Calculated properties

r2SCAN-D4//ωB97X-D3(BJ) gives the gas-phase dissociative electron attachment e⁻ + GeH3Me → GeH3⁻ + CH3 (remark: not checked against measurements) a thermochemical onset at 0 K of 1.48 eV.
LAK on r2SCAN geometries gives an O atom (bonded to 1 In and 2 Zn; 3.49 Å from the defect) at an O vacancy (charge 0; the missing O was bonded to 1 In and 2 Zn; nearest metals In at 2.0 Å, Zn at 2.2 Å, Zn at 2.6 Å, Ga at 3.1 Å and Ga at 3.3 Å) in low-density non-crystalline InGaZnO4 (mass density 4.75 g/cm³) (remark: such values missed their lab check; a learned potential made the glass; includes a lasting rearrangement of the glass) a ¹⁷O C_Q of 5.50 MHz.
HSE predicts that interstitial carbon (C_i) in Al7InN8 (Cm) (ordered phase of the alloy) (remark: a lower state may be missing; the host's gap may be too narrow; this method missed its lab check) has a (4+/2+) CTL above the VBM of 0.57 eV, a (4+/2+) CTL below the CBM of 3.98 eV, a (2+/+) CTL above the VBM of 1.99 eV, a (2+/+) CTL below the CBM of 2.56 eV, a (+/0) CTL above the VBM of 2.75 eV and a (+/0) CTL below the CBM of 1.80 eV.
HSE predicts that a technetium-for-magnesium substitution (Tc_Mg) in rocksalt MgO (lowest formation energy configuration for each q) (remark: the supercell may bias an open shell's anisotropy; not checked against measurements) has a change in formation energy per unit tensile biaxial strain in the (001) plane for charge state +2 with the Fermi level at the valence band maximum of -72 meV/% and a formation energy change per unit tensile strain under [110] uniaxial stress, q = +2, EF at the valence band maximum of -35 meV/%.
HSE predicts that Cl occupying the oxygen site in amorphous 3:2:1 In-Ga-Zn oxide (on O site, pre-defect bond distances to Zn/In/In = 2.01/2.04/2.10 Å) (remark: a learned potential made the glass; not checked against measurements; one site in one model) has a V_O filling energy per ½Cl2 (charge 0 vacant, +1 occupied, εF at the CBM, negative if energy is released) of -1.62 eV and a V_O filling energy per ½Cl2 (charge +2 vacant, +1 occupied, εF at the CBM, negative if energy is released) of -1.52 eV.
GGA-PBEsol gives interstitial N at the coincidence interface of B20 CoSi(001) with TiN(001) (areal solute density 1/0.77 nm⁻², commensurate 4:9 surface cells, θ = 0°, ε(TiN) = -2.4%, -2.4%) (remark: not checked against measurements; an idealized interface, with no sites tried inside the TiN; the interface was relaxed in a higher electronic state) a segregation energy at the most stable site, relative to an interstitial site in bulk CoSi (negative = favourable) of -3.12 eV.
B2GP-PLYP-D3(BJ)//ωB97X-D3(BJ) gives gaseous RuOI⁻ (quintet, anion of: iodooxoruthenium) a ΔE_elec(triplet − quintet) of 0.35 eV.
HSE06 on r2SCAN geometries predicts that a Zn atom (neighbours O at 1.93, 2.04 and 2.08 Å; H at 1.82 Å; nearest metal Zn at 2.84 Å; 1.69 Å from the defect) at an O vacancy holding one H (charge 0; as H on metal; the missing O was bonded to 1 In, 1 Ga and 2 Zn; nearest metals Zn at 1.7 Å, Zn at 1.9 Å, Ga at 2.2 Å, In at 2.3 Å and Zn at 2.8 Å) in amorphous multicomponent oxide with In, Ga and Zn cations in a mole ratio of 1:3:6 (remark: a learned potential made the glass; it may ionize in a larger cell; this form is never the stable one in HSE06) has a local s spin magnetization inside the PAW sphere of 0.035 electrons, an on-site p spin magnetisation within the PAW radius of 0.031 electrons and a spin-up minus spin-down d occupation in the atom's PAW sphere of 0.014 electrons.
r2SCAN+rVV10 predicts that rock salt GaN with Li on 2.08% of the cation sites and Zr on 4.17% of the cation sites (stress-free, one quasi-random Ga45Zr2LiN48 cell) (remark: this method missed its lab check) has a relative energy (wurtzite phase = 0) of 771.3 meV per formula unit.
TASK on r2SCAN geometries gives 3C-SiC (F-43m) with Ga on 1.56% of the C sites (7.6×10²⁰ cm⁻³) (periodic array of neutral dopants, at the undoped r2SCAN lattice, no spin-orbit coupling) (remark: not checked against measurements) a doping-induced shift of the lowest level of the split valence band edge (majority spin) of -0.127 eV, a spectral wt. (lowest VB-edge sublevel, maj. spin) of 83 %, a dopant-induced shift ΔE of the second-lowest sublevel of the majority-spin valence-band edge of 1.096 eV and a majority-spin spectral weight of the second-lowest level of the split valence band edge of 14 %.
GGA-PBEsol gives pseudomorphic Mg on bare TiC(100) (remark: the same calculation in r2SCAN+rVV10 missed its lab check on wetting) an energy per atom to add ML 1, referenced to strain-free bulk metal (negative if wetting) of -0.48 eV, a formation energy per atom of monolayer 2 relative to the unstrained bulk metal of 0.06 eV, a formation energy per atom of monolayer 3 relative to the unstrained bulk metal of 0.04 eV, a surface energy change Δγ at 1 ML, with the film metal referenced to its bulk of -0.83 J/m^2 and a monolayer binding energy per adatom, relative to atoms in vacuum, for the first ML (> 0 if bound) of 2.20 eV.
r2SCAN+rVV10 gives the etch step (*O)SiF3 + CHF3(g) → *OCHF2 + SiF4(g) (CHF3 breaking the last Si-O back bond; once the site has reacted with 1 HF) on α-quartz SiO2(0001) slab at a geminal hydroxyl coverage of 9.7 OH/nm² (periodic slab with a lateral area of 1.44 nm²) (remark: not checked against measurements) an E(separated products) − E(separated reactants) of 0.05 eV.